MoGe2 (P6_222, hexagonal), (0001) surface plane, 9.0 Å thick / LDA (remark: doubtful: it includes the strain energy of another functional's geometry) / surface energy 1.7 J/m²
ZrPt6Zn5 (Cmmm), (010) surface, 6.0 Å film / r2SCAN / surface energy 1.7 J/m²
CaFeC (P4/nmm, tetragonal), (100) surface plane, 12.0 Å thick / optB86b-vdW (remark: doubtful: it includes the strain energy of another functional's geometry) / surface energy 1.7 J/m²
CaHgSn (P63mc), (10-10) surface, 12.5 Å film / BEEF-vdW (remark: doubtful: it includes the strain energy of another functional's geometry) / surface energy 0.7 J/m²
Sc2SbTe (R-3m, rhombohedral), (11-20) surface plane, 4.1 Å thick / PET-MAD-S 1.6 (machine-learned potential) / surface energy 0.8 J/m²
Ti2GaN (R3m), (11-20) surface, 8.9 Å film / HISS (remark: doubtful: it includes the strain energy of another functional's geometry) / surface energy 2.3 J/m²
BaMgAg (Pnma, orthorhombic), (001) surface plane, 9.0 Å thick / r2SCAN / surface energy 0.5 J/m²
Zr2TiNbN4 (P-6m2, hexagonal), (11-20) surface plane, 4.6 Å thick / PET-MAD-S 1.6 (machine-learned potential) / surface energy 2.7 J/m²
Ti2IrSi2 (P4/mbm, tetragonal), (100) surface plane, 12.2 Å thick / SevenNet-0 (machine-learned potential) / surface energy 1.8 J/m²
CdIn4Sb4S (R3m), (11-20) surface, 9.1 Å film / r²SCAN+D3(BJ)-ATM / surface energy 0.5 J/m²
Rh3Cu7 (C2/m, monoclinic), (110) surface plane, 14.1 Å thick / HSEsol (remark: doubtful: it includes the strain energy of another functional's geometry) / surface energy 2.0 J/m²
ZrTiSn (I4/mmm, tetragonal), (100) surface plane, 5.9 Å thick / PBEsol / surface energy 2.0 J/m²
Au2Cu (Pnma, orthorhombic), (100) surface plane, 8.3 Å thick / BLYP (remark: doubtful: it includes the strain energy of another functional's geometry) / surface energy 0.4 J/m²
TiIr5 (Cmmm, orthorhombic), (010) surface plane, 11.6 Å thick / optPBE-vdW (remark: doubtful: it includes the strain energy of another functional's geometry) / surface energy 2.6 J/m²
Sr3MgIn2 (P4/mmm, tetragonal), (110) surface plane, 11.5 Å thick / r²SCAN+SOC (remark: doubtful: it includes the strain energy of another functional's geometry) / surface energy 0.6 J/m²
CmPd3 (Pm-3m, cubic), (111) surface plane, 7.1 Å thick / r2SCAN (remark: not the ground state; doubtful: it includes the strain energy of another functional's geometry) / surface energy 1.4 J/m²
RaSb2O6 (P-31m), (11-20) surface, 8.0 Å film / r²SCAN+D4 / surface energy 1.3 J/m²
LaRh2 (P6_3/mmc, hexagonal), (10-10) surface plane, 4.6 Å thick / HSE06 (remark: doubtful: it includes the strain energy of another functional's geometry) / surface energy 1.4 J/m²
MgCd2S3 (Cmc2_1, orthorhombic), (100) surface plane, 12.2 Å thick / WC (remark: doubtful: it includes the strain energy of another functional's geometry) / surface energy 0.5 J/m²
Ruddlesden-Popper Rb3Cd2Cl7, (001) surface plane, 13.1 Å thick / r2SCAN / surface energy 0.1 J/m²
Y3AlSe2 (Immm), (001) surface, 6.3 Å film / HSE12s (remark: doubtful: it includes the strain energy of another functional's geometry) / surface energy 1.1 J/m²
Pt3Cu4 (C2/m, monoclinic), (100) surface plane, 5.2 Å thick / HSE06 (remark: doubtful: it includes the strain energy of another functional's geometry) / surface energy 1.6 J/m²
Sc5ZrIn4 (P4/mmm, tetragonal), (110) surface plane, 9.3 Å thick / HSE06 (remark: doubtful: it includes the strain energy of another functional's geometry) / surface energy 1.1 J/m²
CoPt3Ni2 (C2/m, monoclinic), (100) surface plane, 19.4 Å thick / PBEsol+SOC (remark: doubtful: it includes the strain energy of another functional's geometry) / surface energy 2.0 J/m²
V2RhPd2 (I4/mmm, tetragonal), (110) surface plane, 3.8 Å thick / HSE06 (remark: doubtful: it includes the strain energy of another functional's geometry) / surface energy 2.1 J/m²
Sr2Cu (C2/m), (010) surface, 6.4 Å film / vdW-DF3-opt2 (remark: doubtful: it includes the strain energy of another functional's geometry) / surface energy 0.6 J/m²
Co2PdNi6 (C2/m), (001) surface, 14.2 Å film / LDA (remark: doubtful: it includes the strain energy of another functional's geometry) / surface energy 3.6 J/m²
La2IrAg (R-3m, rhombohedral), (11-20) surface plane, 12.6 Å thick / BEEF-vdW (remark: doubtful: it includes the strain energy of another functional's geometry) / surface energy 0.9 J/m²
Mg2Cd3STe4 (R3m, rhombohedral), (11-20) surface plane, 6.7 Å thick / PET-MAD-S 1.6 (machine-learned potential) / surface energy 0.3 J/m²
Hf2ZnN (R-3m), (11-20) surface, 4.8 Å film / r2SCAN / surface energy 2.1 J/m²
Ta3V2C5 (C2/m), (100) surface, 4.4 Å film / PET-OMAD-S (machine-learned potential) / surface energy 3.8 J/m²
Pd5S2 (C2/c, monoclinic), (001) surface plane, 10.7 Å thick / PET-OMAD-S (machine-learned potential) / surface energy 0.9 J/m²